DFT results

Scandium incorporated on the calcium sublattice (Sc_Ca) in MgCaLi2Cl6 in R3 (1 out of 4) was studied in r²SCAN, where its unit cell dimension a equals 6.454 Å, its c equals 17.79 Å, its average distance from the dopant site to its 6 nearest neighbors equals 2.627 Å and its relative change in mean atomic volume equals -1.118 %.
Within r²SCAN, Zn5Cd3S2Te6 in Cm is found to have a unit cell dimension a of 29.19 Å, a cell parameter along the b axis of 4.307 Å and a c of 7.515 Å.